{"compound": "tantalum carbide", "space_group": "Fm-3m", "system": "Co in solid solution, rich conditions defined by equilibrium with the elemental solids or by vacancy formation energies falling to zero, other intermetallic or compound phases disregarded", "method": "r2SCAN", "remark": "not checked against measurements", "activation energy for interstitial diffusion at equilibrium under Ta-rich conditions, referenced to the most stable site [eV]": 4.92, "activation energy for interstitial diffusion at equilibrium under C-rich conditions, referenced to the most stable site [eV]": 5.55}
{"compound": "gas-phase dissociation Y(iPr-fmd)2 → Y(iPr-fmd) + iPr-fmd", "system": "iPr-fmd: N,N'-diisopropylformamidinato", "method": "r2SCAN-D4//ωB97X-D3(BJ)", "remark": "not checked against measurements", "ΔE_diss(0 K) [eV]": 4.84}
{"compound": "SiO2 (amorphous, Si-CH3 coverage 4.1 nm⁻²)", "system": "C atom (in a molecule with no bond to the surface; bonded to 3 H and C) of intact adsorbed BuPO3H2, coverage = 0.69/nm2", "method": "HSE06 ΔSCF on r2SCAN+rVV10 geometries", "remark": "not checked against measurements; one small patch, and a learned potential made the glass", "core-level C 1s binding-energy shift (relative to C bonded to 3 H and C in gaseous BuPO3H2) [eV]": -1.02}
{"compound": "electron-induced dipolar dissociation of gaseous SiH2(C2H4) into H⁻ and rearranged SiH(C2H4)⁺", "method": "PBE0-D3(BJ)//ωB97X-D3(BJ)", "remark": "not checked against measurements", "thermochemical threshold Eth(0 K) [eV]": 10.02}